Calculated properties

Within BEEF-vdW, a neutral Co self-interstitial (Co$_{\mathrm{i}}$) in Zr$_{6}$CoAs$_{2}$ (P31m, no. 157) (27-atom cell) is found to have a density of states within about 0.4 eV of the Fermi level of 0.833 states/eV per atom.
Within r²SCAN+SOC, a substitutional Zn impurity at the Al site (Zn$_{\mathrm{Al}}$) in PtPdAl (Pnma, no. 62) (1 in 8) is found to have a density of states within about 0.4 eV of the Fermi level of 0.333 states/eV per atom.
WRu$_{2}$Ni (P4/mmm, no. 123) was studied in PBEsol, where its density of states within about 0.4 eV of the Fermi level equals 0.708 states/eV per atom.
Within PBEsol, a substitutional Co impurity at the Cu site (Co$_{\mathrm{Cu}}$) in SrCu$_{2}$O$_{3}$ (Cmmm, no. 65) (25% Co) is found to have a density of states within about 0.4 eV of the Fermi level of 0.527 states/eV per atom, a spin polarisation near the Fermi level of -53.27 %, a net spin moment of the cell of 1.995 μB and a largest spin moment on one atom of 1.453 μB.
A substitutional Pb impurity at the Ag site (Pb$_{\mathrm{Ag}}$) in Ti$_{2}$Ag (I4/mmm, no. 139) (1 in 9) was studied in HSE06, where its density of states within about 0.4 eV of the Fermi level equals 0.492 states/eV per atom.
Hf3NiGe2 (Pnma) was studied in MVS, where its density of states within about 0.4 eV of the Fermi level equals 0.481 states/eV per atom.
Within r²SCAN+rVV10+SOC, a substitutional Cd impurity at the Ga site (Cd$_{\mathrm{Ga}}$) (2-fold site) in CoGa$_{5}$ (I4/mcm, no. 140) (1 in 20) is found to have a density of states within about 0.4 eV of the Fermi level of 0.405 states/eV per atom.
A substitutional Hf impurity at the Zr site (Hf$_{\mathrm{Zr}}$) in Zr$_{2}$PdNi$_{3}$In$_{2}$ (P$\bar{4}$m2, no. 115) (1 in 8) was studied in PBEsol, where its density of states within about 0.4 eV of the Fermi level equals 0.693 states/eV per atom.